DFT results

With DD-RSH-CAM, we obtain for a Sb substitutional on Se (Sb_{Se}) in rock-salt PbSe a shortest Sb–Pb separation, defect charge -1 of 3.01 Å and a Sb dopant offset from the lattice site at q = -1 of 0.06 Å.
Calculations on a Cl atom (in BCl2; bonded to B, and to Ga of the surface) of reacted BCl3 (split into BCl2 (on Ga and O) and Cl (on Ga)) on bare β-Ga2O3 (010) surface (coverage 0.73 per nm²) with PBEsol ΔSCF on r2SCAN+rVV10 geometries (remark: its lab check passed, but had no case like this; the surface is metastable, as it has a lower form; other products may be lower) yield a Cl 2p3/2 core-level binding energy (CLBE, from the surface's pre-adsorption vacuum level, aligned to one measured peak) of 205.75 eV.